| Formula | Space group | System | Method | Result |
|---|---|---|---|---|
| GeIn₄STe₆ | P3̄m1 | on the lattice of GeBi4STe6 | rev-vdW-DF2 | average DOS within approximately ±0.4 eV of the Fermi level 0.424 states/eV per atom |
| TaNb₅C₆ | R32 | - | DFT (r2SCAN) | average DOS within approximately ±0.4 eV of the Fermi level 0.410 states/eV per atom |
| YZnAl | P6₃/mmc | on the lattice of YZnSn | HISS | average DOS within approximately ±0.4 eV of the Fermi level 0.471 states/eV per atom |
| Cu₄Sn₂SeSTe₄ | Cm | on the lattice of Cu4Ge2SeSTe4 | hybrid DFT (HSE06) | average DOS within approximately ±0.4 eV of the Fermi level 0.083 states/eV per atom |
| HfTiTe₄ | P2/c | - | v2-sregTM | average DOS within approximately ±0.4 eV of the Fermi level 0.414 states/eV per atom |
| Fe₇Co₃PdNi₃ | P4mm | - | PBEsol+SOC | average DOS within approximately ±0.4 eV of the Fermi level 1.008 states/eV per atom; highest spin moment of any atom 2.725 Bohr magnetons; maximum on-site orbital magnetic moment (absolute value) 0.093 Bohr magnetons |
| Ag₃BiSe₄ | Pc | - | hybrid DFT (HSE06) | average DOS within approximately ±0.4 eV of the Fermi level 0.478 states/eV per atom |
| Ta2MoWCo8 | P-4m2 | - | DFT (r2SCAN) | average DOS within approximately ±0.4 eV of the Fermi level 1.520 states/eV per atom |
| Ti₃WSe₃Te₅ | P3m1 | - | r2SCAN+rVV10 | average DOS within approximately ±0.4 eV of the Fermi level 0.372 states/eV per atom |
| VW₃O₈ | Pmmm | - | DFT (PBEsol) | average DOS within approximately ±0.4 eV of the Fermi level 0.410 states/eV per atom; ΔE relative to the Immm configuration 27.32 meV per atom |
| Lu₆P₃As₂Bi | C2/m | - | BEEF-vdW | average DOS within approximately ±0.4 eV of the Fermi level 0.137 states/eV per atom |
| Hg₂SnSTeSe | Cmcm | - | DFT (LDA) | average DOS within approximately ±0.4 eV of the Fermi level 0.359 states/eV per atom |
| Cu₂ZnGeS₄ | Ama2 | - | MGGAC | average DOS within approximately ±0.4 eV of the Fermi level 0.296 states/eV per atom |
| Ta₈Ru₃Zn | P4/mmm | on the lattice of Zr8Ru3Zn | optB86b-vdW | average DOS within approximately ±0.4 eV of the Fermi level 0.975 states/eV per atom |
| Hf₆Zn₄InPb | I4/mmm | +3% biaxial strain in the (001) plane, other dimensions held | HSEsol | average DOS within approximately ±0.4 eV of the Fermi level 0.583 states/eV per atom |
| IrGa₂O₆ | Pnnm | - | DFT (r2SCAN) | average DOS within approximately ±0.4 eV of the Fermi level 0.454 states/eV per atom |
| Ti6Fe5Al | Immm | at 12 GPa | OFR2 | average DOS within approximately ±0.4 eV of the Fermi level 0.757 states/eV per atom |
| PdPtB | P2/m | - | HISS | average DOS within approximately ±0.4 eV of the Fermi level 0.189 states/eV per atom |
| NbTe₂ | Pa3̄ | - | r2SCAN+D3(BJ) | average DOS within approximately ±0.4 eV of the Fermi level 1.231 states/eV per atom; total-energy difference E − E_C2/m 406.4 meV per atom |
| Y2Pt10In3Ga | Amm2 | - | DFT (PBEsol) | average DOS within approximately ±0.4 eV of the Fermi level 0.291 states/eV per atom |
| Ba₅YC₆ | C2/m | at 3 GPa | DFT (PBEsol) | average DOS within approximately ±0.4 eV of the Fermi level 1.093 states/eV per atom |
| Pb₄TiRuO₈ | Cmmm | - | DFT (r2SCAN) | average DOS within approximately ±0.4 eV of the Fermi level 0.198 states/eV per atom; spin polarization around the Fermi energy -98.70 %; highest spin moment of any atom 1.416 Bohr magnetons |
| Nb₉S₈ | P1 | on the lattice of V9S8 | DFT (r2SCAN) | average DOS within approximately ±0.4 eV of the Fermi level 0.364 states/eV per atom |
| Ti3Ni5Al4 | Pmm2 | - | DFT (PBEsol) | average DOS within approximately ±0.4 eV of the Fermi level 0.784 states/eV per atom |